Calculated properties

Formula & Space group & Case & Method & Remark & Solution energy E$_{sol}$ (elemental solute reference) [eV] \\
\hline
α-ZrSi & Pnma & dilute Mn solute & r²SCAN & it replaces Zr; with a chemical potential of -1.95 eV for the replaced atom & 0.49 \\
V$_{3}$Se$_{4}$ & C2/m & dilute-limit Mn incorporation & r²SCAN & it replaces V; with a chemical potential of -1.92 eV for the replaced atom & -1.40 \\
NiPt$_{3}$ & P4/mmm & dilute-limit Cu incorporation & r²SCAN & it replaces Pt; with a chemical potential of -0.03 eV for the replaced atom & -0.26 \\
CaZn2 & P63/mmc & dilute Si solute & r²SCAN & it replaces Zn; with a chemical potential of -0.34 eV for the replaced atom & -0.60 \\
ordered NiGe$_{0.75}$Si$_{0.25}$ & P2$_{1}$/m & dilute-limit Ga incorporation & r²SCAN & it replaces Si; with a chemical potential of -0.53 eV for the replaced atom & -0.44 \\
Co2Al5 & P63/mmc & dilute Fe solute & r²SCAN & it replaces Co; with a chemical potential of -1.24 eV for the replaced atom & -0.49 \\
moncheite (platinum ditelluride) & - & dilute-limit Mn incorporation & r²SCAN+rVV10 & it replaces Pt; with a chemical potential of -1.28 eV for the replaced atom & -1.07 \\
CsCl-type cobalt monoaluminide & - & dilute-limit Mn incorporation & r²SCAN & it replaces Al; with a chemical potential of -1.07 eV for the replaced atom & 0.02 \\